First-principles data

Formula  Space group  Method  Calculated band gap [eV]  experiment
rutile HfO₂  P4₂/mnm  HSE  5.63  HfO2 (phase not stated): band gap 6.0 eV (gate dielectric)